Simulation summary

Mg2CdMoO6 (R3); r²SCAN; E_f: -2.30 eV atom⁻¹
NaMnP (P4/nmm); r²SCAN; average volume per atom: 19.5 Å3/atom
LaNi8 (R-3m, No. 166); r²SCAN; net spin moment: 0.46 μ_B/atom
Mn5Co2Ga (Pmn2_1, No. 31); r²SCAN; ρ: 7.37 g/cm^3; cohesive energy: 3.67 eV atom⁻¹; Fermi-level density of states: 0.53 per eV per atom
Sc3Pd4Ge4 (Immm, No. 71); r²SCAN; E_f: -0.86 eV atom⁻¹
RbFeZnAs2 (Cmme, No. 67); r2SCAN+rVV10; calculated energy band gap: 0.67 eV
TlFe2OCl5 (P4/mbm); r2SCAN+U+rVV10; calculated smallest direct band-gap energy Eg,dir: 1.81 eV
tetragonal bismuth oxide bromide; an optimally tuned hybrid (PBE-based); tuned SR EXX fraction: 36.5 %; spatial spread of the Wannier orbital on which the hybrid functional is tuned: 2.33 Å²
La2ZnO4 (I4/mmm, No. 139); HSE06; average volume per atom: 14.6 Å3/atom
Si2H6Te (Pnn2); r2SCAN+rVV10; ρ: 2.15 g/cm^3; decomposition energy ΔEd (compound minus competing phases): 10 meV per atom; cohesive energy: 2.91 eV atom⁻¹
CaMnP2 (P2_1/m, No. 11); r²SCAN; average volume per atom: 19.1 Å3/atom
sodium orthostannate (Na4SnO4) (I-4, No. 82); r2SCAN+rVV10 (remark: the crystal is unstable); oxidative stability limit versus sodium: 0.16 V; cathodic limit vs. Na: 1.07 V; width of the electrochemical stability window vs. Na: -0.91 V
UOsB4 (Pbam, No. 55); r²SCAN; average volume per atom: 10.3 Å3/atom
Mn(PF6)I (Imma, No. 74); HSE06; calculated energy band gap: 4.69 eV
NiMoF6 (R-3); r²SCAN; E_f: -2.54 eV atom⁻¹
Zn2SnON2 (Cmc21); r²SCAN; net spin moment: 0.00 μ_B/atom
Ca2Rh3B (R-3m, No. 166); r²SCAN; ρ: 7.09 g/cm^3; cohesive energy: 4.78 eV atom⁻¹; Fermi-level density of states: 0.341 per eV per atom
lithium superoxide (LiO2) (R-3m, No. 166); r²SCAN (remark: the magnetic order is undecided); net spin moment: 0.00 μ_B/atom
Li2FeSe2 (Ibam, No. 72); r2SCAN+rVV10; ρ: 4.08 g/cm^3; decomposition energy ΔEd (compound minus competing phases): 44 meV per atom; cohesive energy: 3.67 eV atom⁻¹
TiReB (Cmcm, No. 63); PBE; bulk modulus K: 274 GPa
Li3GeBO5 (P21); PBE; net spin moment: 0.00 μ_B/atom
Be2GaBS5 (P1, No. 1); r²SCAN; net spin moment: 0.00 μ_B/atom
FeSiS3 (R3c); r²SCAN; E_f: -0.45 eV atom⁻¹
SrCo2BeSi (I4mm, No. 107); r²SCAN; ρ: 4.94 g/cm^3; decomposition energy ΔEd (compound minus competing phases): 248 meV per atom; cohesive energy: 4.09 eV atom⁻¹; Fermi-level density of states: 0.14 per eV per atom